First-principles data

MS2 run on NaLiS2 (P-6m2) (remark: doubtful: it includes the strain energy of another functional's geometry) finished: energy relative to the P3m1 order with 50% unlike pairs = 0.258 meV/atom
PET-OMAD-S (machine-learned potential) run on trigonal HfWTaC3 (P3m1, #156) finished: bulk modulus = 298 GPa
MACE-MPA-0 (machine-learned potential) run on tetragonal KYCo2O6 (P4/mmm, #123) finished: volume = 11.0 Å³/atom
vdW-DF-cx run on La2IrIn8 (P4/mmm), +3.6% biaxial strain in the (001) plane finished: density of states within about 0.4 eV of the Fermi level = 0.446 states/eV per atom, energy relative to the unstrained cell = 22.64 meV/atom, mean in-plane stress, positive in tension = 3.929 GPa